| Compound | System | Method | Remark | Result |
|---|---|---|---|---|
| gas-phase abstraction Ru(chd)(CO)3 + CH3 → Ru(cyclo[CH2CHCHCHCHCH])(CO)3 + CH4 | chd: 1,3-cyclohexadiene | PBE0-D3(BJ)//ωB97X-D3(BJ) | the same calculation in ωB97M-V missed its lab check on activation energies | H(TS) − H(separated reactants) at 298 K on the doublet (S = 1/2) surface 17.1 kJ mol⁻¹ |
| gas-phase reaction Al(Me-amd)I2 → Al(CH3)I2 + CH3NCNCH3 | Me-amd: N,N'-dimethylacetamidinate | PBE0-D3(BJ) | the same calculation in ωB97M-V missed its lab check on main-group barriers; the saddle lies below the separated products; a bond opens before this saddle, over an unknown barrier | Eyring activation enthalpy at 298 K (single step) 250.1 kJ mol⁻¹; transition-state entropy relative to reactants at 298 K and 1 bar, one step 2 J/(mol K) |
| gas-phase oxidative addition Mo(CH2CHCH2)Cp(CO) + SiH2Cl2 → Mo(CH2CHCH2)(SiH2Cl)CpCl(CO) | - | PW6B95-D3(BJ)//ωB97X-D3(BJ) | the same calculation in ωB97M-V missed its lab check on activation energies; part of the path wasn't followed, so the barrier may be higher | ΔH‡ (298 K, singlet path, vs. separated reactants) -36.7 kJ mol⁻¹ |
| gas-phase reaction HfCl4 + H2S → HfCl3(SH) + HCl | - | ωB97M(2)//PBE0-D3(BJ) | not checked against measurements; the barrier from the reactants' complex may be much higher | enthalpy of activation at 298 K (one step, relative to separated reactants) 68.0 kJ mol⁻¹ |
| gas-phase reaction Al(CH3CH(CH2)CH3)2I → AlH(CH3CH(CH2)CH3)I + CH3C(CH2)CH3 | - | r2SCAN+rVV10//PBE0-D3(BJ) | the same calculation in ωB97M-V missed its lab check on main-group barriers; the saddle lies below the separated products | Eyring activation enthalpy at 298 K (single step) 87.6 kJ mol⁻¹ |
| gas-phase silyl group transfer between AlF3 and Si2H6 producing Al(SiH3)F2 and SiH3F | - | CCSD(T)//ωB97X-D3(BJ) | not checked against measurements | ΔH‡ (298 K, singlet path, vs. separated reactants) 84.9 kJ mol⁻¹ |
| gas-phase reaction TiH(OEt)3 → Ti(OEt)2 + EtOH | - | ωB97M-V//PBE0-D3(BJ) | not checked against measurements; the saddle lies below the separated products; the program warned about an electronic state; the products need a change of spin | one-step enthalpy of the transition state relative to the reactants at 298 K 230.0 kJ mol⁻¹; Gibbs activation energy of the one-step reaction at 298 K and 1 bar 228 kJ mol⁻¹; Gibbs activation energy of the one-step reaction at 500 K and 1 bar 227 kJ mol⁻¹; Gibbs activation energy of the one-step reaction at 700 K and 1 bar 226 kJ mol⁻¹ |
| the gas-phase protolysis ZnCl2 + HI → ZnClI + HCl | - | PW6B95-D3(BJ)//ωB97X-D3(BJ) | the same calculation in ωB97M-V missed its lab check on activation energies | ΔH‡ (298 K, singlet path, vs. separated reactants) -4.5 kJ mol⁻¹ |
| gas-phase insertion reaction of SiCl2 with GeH4 giving GeH3SiHCl2 | - | PW6B95-D3(BJ)//ωB97X-D3(BJ) | the same calculation in ωB97M-V missed its lab check on activation energies | ΔH‡ (298 K, singlet path, vs. separated reactants) 74.7 kJ mol⁻¹ |
| gas-phase reaction AsH2(iPr) → AsH3 + propene | - | ωB97M-V//PBE0-D3(BJ) | not checked against measurements | one-step enthalpy of the transition state relative to the reactants at 298 K 267.8 kJ mol⁻¹; Gibbs activation energy of the one-step reaction at 298 K and 1 bar 267 kJ mol⁻¹; Gibbs activation energy of the one-step reaction at 500 K and 1 bar 266 kJ mol⁻¹; Gibbs activation energy of the one-step reaction at 700 K and 1 bar 265 kJ mol⁻¹ |
| gas-phase reaction AlH3 + NH3 → AlH2(NH2) + H2 | - | CCSD(T)//PBE0-D3(BJ) | not checked against measurements; the barrier from the reactants' complex may be much higher | enthalpy of activation at 298 K (one step, relative to separated reactants) 6.0 kJ mol⁻¹ |
| the gas-phase reaction Al(CH3CH(CH3)O)(CH3)2 + SiH(OSiH3)3 → AlH(CH3CH(CH3)O)(CH3) + Si(CH3)(OSiH3)3 | second reactant: a molecular model of a hydride; surface modeled: silica | PBE0-D3(BJ)//ωB97X-D3(BJ) | not checked against measurements | ΔH‡ (298 K, singlet path, vs. separated reactants) 69.2 kJ mol⁻¹ |
| gas-phase protolysis WH2Cp2 + HI → WH2CpI + CpH | - | ωB97M-V//ωB97X-D3(BJ) | this method missed its lab check on activation energies; the saddle lies below the separated products | ΔH‡ (298 K, singlet path, vs. separated reactants) 89.3 kJ mol⁻¹ |
| gas-phase reaction Sn(OMe)4 + HF → SnF(OMe)3 + MeOH | - | r2SCAN-D4//PBE0-D3(BJ) | not checked against measurements; the saddle lies below the separated products; the reactants first form a complex; the barrier from the reactants' complex may be much higher | enthalpy of activation at 298 K (one step, relative to separated reactants) -52.1 kJ mol⁻¹ |
| gas-phase silylation Ru(Me-amd)2(CO)2 + Si2H6 → Ru(Me-amd)(SiH3)(CO)2 + SiH3N(C(CH3)(NCH3))(CH3) | Me-amd: N,N'-dimethylacetamidinate | PW6B95-D3(BJ)//ωB97X-D3(BJ) | not checked against measurements | ΔH‡ (298 K, singlet path, vs. separated reactants) 90.5 kJ mol⁻¹ |
| the gas-phase reaction InCl2(OMe) → InHCl2 + HCHO | - | r2SCAN-D4//PBE0-D3(BJ) | not checked against measurements | one-step enthalpy of the transition state relative to the reactants at 298 K 126.7 kJ mol⁻¹ |
| the gas-phase ligand exchange AlF3 + SiH2Cl2 → AlHF2 + SiHCl2F | - | PW6B95-D3(BJ)//ωB97X-D3(BJ) | not checked against measurements | ΔH‡ (298 K, singlet path, vs. separated reactants) 23.4 kJ mol⁻¹ |
| the gas-phase protolysis SiBr4 + HI → SiBr3I + HBr | - | PBE0-D3(BJ)//ωB97X-D3(BJ) | the same calculation in ωB97M-V missed its lab check on activation energies | ΔH‡ (298 K, singlet path, vs. separated reactants) 152.7 kJ mol⁻¹ |
| gas-phase reaction Pt(MeCp)Me3 + NH3 → Pt(MeCp)Me2(NH2) + CH4 | - | ωB97M-V//PBE0-D3(BJ) | not checked against measurements; the barrier from the reactants' complex may be much higher | enthalpy of activation at 298 K (one step, relative to separated reactants) 206.8 kJ mol⁻¹; ΔG‡ (298 K, 1 bar), one step, relative to separated reactants 252 kJ mol⁻¹; ΔG‡ (500 K, 1 bar), one step, relative to separated reactants 283 kJ mol⁻¹; ΔG‡ (700 K, 1 bar), one step, relative to separated reactants 313 kJ mol⁻¹ |
| the gas-phase reaction V(OiPr)4 + NH3 → V(NH2)(OiPr)3 + iPrOH | - | PBE0-D3(BJ) | not checked against measurements; the barrier from the reactants' complex may be much higher | enthalpy of activation at 298 K (one step, relative to separated reactants) 61.8 kJ mol⁻¹; entropy of activation at 298 K and 1 bar (elementary step, from separated reactants) -169 J/(mol K) |
| ligand-exchange pathway from SiH2Cl2 + AlCl3 to SiHCl3 + AlHCl2 in the gas phase | - | PW6B95-D3(BJ)//ωB97X-D3(BJ) | not checked against measurements | ΔH‡ (298 K, singlet path, vs. separated reactants) 55.7 kJ mol⁻¹ |
| gas-phase reaction Ni(EtCp)2 + NH3 → Ni(EtCp)(NH2) + EtCpH | - | r2SCAN-D4//PBE0-D3(BJ) | not checked against measurements; the saddle lies below the separated products; the barrier from the reactants' complex may be much higher | enthalpy of activation at 298 K (one step, relative to separated reactants) 113.5 kJ mol⁻¹ |
| gas-phase formation of W(HCOO)Cl5 and HCl from WCl6 and HCOOH by protonolysis | - | PBE0-D3(BJ)//ωB97X-D3(BJ) | the same calculation in ωB97M-V missed its lab check on activation energies; part of the path wasn't followed, so the barrier may be higher | ΔH‡ (298 K, singlet path, vs. separated reactants) 90.6 kJ mol⁻¹ |
| gas-phase reaction TiBr4 + H2S → TiBr3(SH) + HBr | - | PBE0-D3(BJ) | not checked against measurements; the barrier from the reactants' complex may be much higher | enthalpy of activation at 298 K (one step, relative to separated reactants) 71.8 kJ mol⁻¹; entropy of activation at 298 K and 1 bar (elementary step, from separated reactants) -131 J/(mol K) |
| gas-phase reaction Se(vinyl)2 → SeH(vinyl) + C2H2 | - | ωB97M(2)//ωB97M-V | not checked against measurements | one-step enthalpy of the transition state relative to the reactants at 298 K 329.0 kJ mol⁻¹ |
| gas-phase reaction Lu(OiPr)3 → LuH(OiPr)2 + Me2CO | - | PBE0-D3(BJ) | not checked against measurements; the saddle lies below the separated products | one-step enthalpy of the transition state relative to the reactants at 298 K 106.3 kJ mol⁻¹; STS − S_reactants at 298 K and 1 bar, single step -18 J/(mol K) |
| gas-phase reaction AlH2(CH3) → AlH(CH2) + H2 | - | rev-vdW-DF2//PBE0-D3(BJ) | the same calculation in ωB97M-V missed its lab check on main-group barriers | Eyring activation enthalpy at 298 K (single step) 257.2 kJ mol⁻¹ |
| gas-phase reaction Ir(acac)(cod) → Ir(CH3)(cod) + CH3C(O)CHCO | acac: acetylacetonate, cod: 1,5-cyclooctadiene | r2SCAN+rVV10//PBE0-D3(BJ) | the same calculation in ωB97M-V missed its lab check on main-group barriers; the saddle lies below the separated products; a bond opens before this saddle, over an unknown barrier | Eyring activation enthalpy at 298 K (single step) 156.7 kJ mol⁻¹ |
| the gas-phase abstraction Cu(iPr-amd) + H → Cu(CH3CH(CH3)NC(CH2)NCH(CH3)CH3) + H2 | iPr-amd: N,N'-diisopropylacetamidinate | PW6B95-D3(BJ)//ωB97X-D3(BJ) | the same calculation in ωB97M-V missed its lab check on activation energies | H(TS) − H(separated reactants) at 298 K on the doublet (S = 1/2) surface 20.9 kJ mol⁻¹ |
| gas-phase reaction GeMe4 + NH3 → GeMe3(NH2) + CH4 | - | PBE0-D3(BJ) | not checked against measurements; the barrier from the reactants' complex may be much higher | enthalpy of activation at 298 K (one step, relative to separated reactants) 218.7 kJ mol⁻¹; entropy of activation at 298 K and 1 bar (elementary step, from separated reactants) -130 J/(mol K) |
| gas-phase reaction SnH3(vinyl) → SnH4 + C2H2 | - | PBE0-D3(BJ) | not checked against measurements | one-step enthalpy of the transition state relative to the reactants at 298 K 342.2 kJ mol⁻¹; STS − S_reactants at 298 K and 1 bar, single step 12 J/(mol K) |
| ligand-exchange pathway from BCl3 + Al(C2H5)3 to BCl2CH2CH3 + Al(C2H5)2Cl in the gas phase | - | r2SCAN-D4//ωB97X-D3(BJ) | not checked against measurements | ΔH‡ (298 K, singlet path, vs. separated reactants) -8.5 kJ mol⁻¹ |